Simulation summary

Crystal; Functional; Remark; E_segr vs the solute in its ground-state site in bulk Mo (<0 = bound) [eV]
Cl GB diffusion in bcc Mo (along the Σ3(111)[1-10] STGB); r²SCAN; this method missed its lab check; -1.93